formula	space group	theory	remark	formation energy [eV per atom]
ordered Cd0.25Zn0.75O	R-3m	SevenNet-0+D3(BJ) (machine-learned potential)	-	-1.30
C10H10Cl2HgN6O2	P-1	r²SCAN+D3(BJ)-ATM	-	-0.27
Ir2Cr	C2/m	BEEF-vdW	-	-0.16
InHf4C2As	P-6m2	MACE-MPA-0 (machine-learned potential)	-	-0.87
CaMn2O5	Pmmn	DFT (PBEsol)	not the ground state	-1.95
GeTe2	P21/c	rev-vdW-DF2	-	0.02
MgPb2ZnTe4	Pmm2	DFT (PBEsol)	-	-0.30
La4SbTe3	Cmmm	DFT (PBEsol)	-	-1.54
SnAg3Pt12	P4/mmm	MACE-MPA-0 (machine-learned potential)	-	-0.06
Cu4CoW	F-43m	DFT (PBEsol)	-	0.30
BiBaLiICl5	P1	PET-OMat-S (machine-learned potential)	-	-1.76
GaAlCo2Ir2Ca4	C2	DFT (PBEsol)	-	-0.32
BaGe2	P6/mmm	PBEsol+SOC	-	-0.54
Sn4Cd2STe5	P3m1	DFT-LDA	doubtful: it includes the strain energy of another functional's geometry	-0.30
AlWTi2	P4/mmm	RPA@r²SCAN	-	-0.24
Hg2Cd4SeSTe4	C222	PET-OMat-S+D3(BJ) (machine-learned potential)	-	-0.33
HfReSe3Te	Pm	HSE06 hybrid DFT	doubtful: it includes the strain energy of another functional's geometry	-0.62
AuMnZrS4	Imma	DFT (PBEsol)	-	-0.85
Au2SnSb	P4/mmm	rSCAN	-	-0.04
SnNi2Pd	P4/mmm	DFT-LDA	doubtful: it includes the strain energy of another functional's geometry	-0.29
ordered In0.6Ga0.4N	C2/m	PET-OMAD-S (machine-learned potential)	-	0.07
Ti8N	P42/mnm	HSE06 hybrid DFT	-	-0.37
Cu2C2N2SeO	P3m1	MS2	doubtful: it includes the strain energy of another functional's geometry	0.27
ordered LuTe0.5S0.5	R3m	SCAN+rVV10	-	-1.70